Computed values

At the DFT-HSE06 level, a thin film exposing the (010) face of GeMoPt₂Si₂ (thickness ≈ 9 Å, indices referred to the ordered cell) shows a near-Fermi-level density of states (DOS, window half-width ≈ 0.2 eV) of 0.360 states/eV per atom.
At the DFT-HSE06 level, InNTi₃ (#12) shows a near-Fermi-level density of states (DOS, window half-width ≈ 0.2 eV) of 0.443 states/eV per atom.
At the DFT (LDA) level, the (110) surface of CrGeO4 (I41md) (6.6 Å film) shows a near-Fermi-level density of states (DOS, window half-width ≈ 0.2 eV) of 0.359 states/eV per atom, a degree of spin polarisation around EF of 99.88 % and a largest atomic spin magnetic moment of 2.361 Bohr magnetons.
At the WC level, CuMg₂Sc (#139) shows a near-Fermi-level density of states (DOS, window half-width ≈ 0.2 eV) of 0.736 states/eV per atom.
At the DFT-r2SCAN level, Co₃Fe₅NiPt (110) (#99) (5.8-Å-thick slab) shows a near-Fermi-level density of states (DOS, window half-width ≈ 0.2 eV) of 0.548 states/eV per atom, a degree of spin polarisation around EF of -54.42 % and a largest atomic spin magnetic moment of 3.349 Bohr magnetons.
At the DFT-HSE06 level, Al₂CFe₂La₂ (010) (#12) (4.2-Å-thick slab) shows a near-Fermi-level density of states (DOS, window half-width ≈ 0.2 eV) of 0.533 states/eV per atom.
At the rMS-RPBEl level, a two-dimensional structure of GeNi₃Te₂ (#194) (1 monolayer) shows a near-Fermi-level density of states (DOS, window half-width ≈ 0.2 eV) of 0.523 states/eV per atom.
At the r2SCAN+rVV10 level, the (0001) surface of Fe3Ni (R-3m) (6.5 Å film) shows a near-Fermi-level density of states (DOS, window half-width ≈ 0.2 eV) of 0.600 states/eV per atom, a degree of spin polarisation around EF of -61.42 % and a largest atomic spin magnetic moment of 3.136 Bohr magnetons.
At the DFT-HSE06 level, In₃Te (001) (#62) (6.5-Å-thick slab) shows a near-Fermi-level density of states (DOS, window half-width ≈ 0.2 eV) of 0.313 states/eV per atom.
At the DFT-PBEsol level, Ag₇Au₂Ga₂ (110) (#12) (9.3-Å-thick slab) shows a near-Fermi-level density of states (DOS, window half-width ≈ 0.2 eV) of 0.346 states/eV per atom.
At the DFT-HSE06 level, InMg₅ (101̄0) (#155) (7.9-Å-thick slab) shows a near-Fermi-level density of states (DOS, window half-width ≈ 0.2 eV) of 0.388 states/eV per atom.
According to DFT-PBEsol, the (100) surface of Ca3Pd2Au7 (C2/m) (4.5 Å film) (remark: doubtful) has a near-Fermi-level density of states (DOS, window half-width ≈ 0.2 eV) of 0.457 states/eV per atom.
According to DFT-r2SCAN, N₂NbY (112̄0) (#194) (7.9-Å-thick slab) has a near-Fermi-level density of states (DOS, window half-width ≈ 0.2 eV) of 0.388 states/eV per atom.
According to DFT-PBEsol, the (110) surface of Zr2AgIn (P4/mmm) (6.6 Å film) has a near-Fermi-level density of states (DOS, window half-width ≈ 0.2 eV) of 0.947 states/eV per atom.
According to DFT (LDA), Ir₄Ni₅ (110) (#139) (11.0-Å-thick slab) has a near-Fermi-level density of states (DOS, window half-width ≈ 0.2 eV) of 1.728 states/eV per atom.
At the r2SCAN+SOC level, CuRu₄Zr₅ (110) (#123) (9.1-Å-thick slab) shows a near-Fermi-level density of states (DOS, window half-width ≈ 0.2 eV) of 0.756 states/eV per atom.
According to DFT-PBEsol, Au₅InPd₆ (001) (#71) (6.2-Å-thick slab) (remark: doubtful) has a near-Fermi-level density of states (DOS, window half-width ≈ 0.2 eV) of 0.512 states/eV per atom.
According to DFT-PBEsol, Cu₂MgSc (101̄0) (#194) (11.4-Å-thick slab) has a near-Fermi-level density of states (DOS, window half-width ≈ 0.2 eV) of 0.754 states/eV per atom.
According to DFT-PBEsol, NiSnY (101̄0) (#189) (6.2-Å-thick slab) has a near-Fermi-level density of states (DOS, window half-width ≈ 0.2 eV) of 0.814 states/eV per atom.
At the MS-B86bl level, PPtS (001) (#198) (8.7-Å-thick slab) shows a near-Fermi-level density of states (DOS, window half-width ≈ 0.2 eV) of 0.315 states/eV per atom.
According to DFT-HSE06, MgRh₅Ta₄ (110) (#123) (8.2-Å-thick slab) has a near-Fermi-level density of states (DOS, window half-width ≈ 0.2 eV) of 0.708 states/eV per atom.
At the MVS level, Ga₂MoNb₂ (100) (#127) (6.7-Å-thick slab) shows a near-Fermi-level density of states (DOS, window half-width ≈ 0.2 eV) of 0.769 states/eV per atom.
At the vdW-DF-cx level, CaMgLa2 (P4mm) shows a near-Fermi-level density of states (DOS, window half-width ≈ 0.2 eV) of 1.252 states/eV per atom and an average electron speed at the Fermi level of 2.735 10⁵ m/s.
At the DFT-HSE06 level, AlTi₃ (100) (#139) (3.9-Å-thick slab) shows a near-Fermi-level density of states (DOS, window half-width ≈ 0.2 eV) of 0.935 states/eV per atom.